Computed values

Compound	Space group	Case	Functional	Remark	Magnetic moment [μB/atom]
cubic CoIrTiSi	F4̄3m	(110) facet, 8.3 Å thick film	DFT-r2SCAN	not the ground state	0.28
zircon terbium vanadate	-	(100) facet, 10.7 Å thick film	DFT-PBEsol	-	1.00
tetragonal Al₂MnTi	P4/mmm	(110) facet, 7.8 Å thick film	DFT-r2SCAN	-	1.10
monoclinic Mn₂La₂CGe₂	C2/m	(010) facet, 10.2 Å thick film	DFT-r2SCAN	-	1.00